DFT results

Task: estimate the r2SCAN result for the (100) surface of GdIn3 (Pm-3m) (ending in 2 In over GdIn and, on the other side, ending in GdIn over 2 In).
Answer: avg. surface energy γ<sub>s</sub> 0.87 J/m² and average isotropic surface stress (positive = tensile) 1.6 N/m

Q: What does r2SCAN give for a (110)-oriented Y<sub>7</sub>In<sub>3</sub>N<sub>2</sub> surface (Cmmm) (outermost layer In, subsurface Y and, on the other side, outermost layer Y, subsurface YN, Y and YN)?
A: The avg. surface energy γ<sub>s</sub> is 1.27 J/m² and the average isotropic surface stress (positive = tensile) is 1.2 N/m.

Task: estimate the r2SCAN result for a (110)-oriented Cu<sub>2</sub>ZnSiTe<sub>3</sub>S surface (Cm) (outermost layer half a layer of Zn, subsurface Te).
Answer: avg. surface energy γ<sub>s</sub> 0.38 J/m² and average isotropic surface stress (positive = tensile) 0.5 N/m

Task: estimate the r2SCAN result for a (10-10)-oriented ordered V<sub>2</sub>Ga<sub>0.5</sub>Al<sub>0.5</sub>N surface (P-6m2) (outermost layer Al (out of V<sub>2</sub>Al), subsurface 2 V (out of V<sub>2</sub>Ga) and 2 N and, on the other side, outermost layer Ga (out of V<sub>2</sub>Ga), subsurface 2 V (out of V<sub>2</sub>Al) and 2 N).
Answer: avg. surface energy γ<sub>s</sub> 1.73 J/m² and average isotropic surface stress (positive = tensile) 1.8 N/m